formula, case, functional, Pb Bader charge [e], Pb magnetic moment (Hirshfeld) [μB], total magnetization [μB], shortest Pb–N distance d_min [Å]
"one Pb atom on free-standing monolayer h-BN with a 21.8° tilt boundary of pentagons and heptagons, with N-N bonds", where it lands from below, r2SCAN+rVV10, 1.16, 0.00, 0.0, 2.15